With HSE06 hybrid DFT, we obtain for lithium on the germanium site (Li_Ge) in ordered Ge₀.₂₅Si₀.₇₅ [P4̄m2] (an ordered alloy) (remark: a charge may not be stable; this method missed its lab check) a transition level above valence band (0/-1) of 0.50 eV, a transition level below conduction band (0/-1) of 0.43 eV, a transition level above valence band (-1/-2) of 0.73 eV and a transition level below conduction band (-1/-2) of 0.19 eV.